{"formula": "Ag1 Cs1 O3 Si1", "sg": "C2/m", "xc": "r2SCAN meta-GGA", "hole effective mass along the b axis [m_0]": 0.47, "m_h* (20° from c*) [m_0]": 14}